Calculated properties

Calculations on RuRh [P4/mmm] with LDA (VWN) yield a calculated band gap of 0.00 eV.